Task: estimate the DFT-HSE06 result for Tc at the Sn position in tetragonal rutile tin dioxide (charge +1, spin 1, about C2h symmetry, nucleus: Sn with 6 O at 2.06 to 2.10 Å, 3.73 Å from the atom with the most spin, mean of 2 alike) (remark: the isotropic part lacks core polarization).
Answer: isotropic component of the tin-119 hyperfine tensor -31.7 MHz and ¹¹⁹Sn dipolar hyperfine coupling T (A∥ = a_iso + 2T) -1.79 MHz